DFT results

ZrTiGe$_2$O$_8$ in Immm, pressure: 5 GPa / rigid-ion Morse (force field) / atomic volume 10 Å3/atom
HfMoCo$_4$ in F-43m / GGA-PBEsol / bulk elastic modulus 253 GPa